| compound | system | functional | remark | net Ni deposition per ALD cycle at 200 °C [atoms/nm²] | net Si deposition per ALD cycle at 200 °C [atoms/nm²] |
|---|---|---|---|---|---|
| thermal ALD of NiSi on Ni/Si-terminated NiSi(010) (axes b < a < c) from Ni(CH2CHCH2)Cp, then SiH2Cl2 | doses: 10 Pa for 2 s then 100 Pa for 10 s, with 5 s purges | a mean-field microkinetic model on optB88-vdW//rev-vdW-DF2 (worse than guessing on published processes) | this model missed its lab check; growth from the precursor alone may be false; the precursor already loosens a ligand as it lands; the model has no sink for the precursor's carbon, so any that stays limits growth; some by-products' volatility is assumed; saturation is unsure, as dense layers rebuild the surface; self-limited growth, with solid C favoured | 0.62 | 0.62 |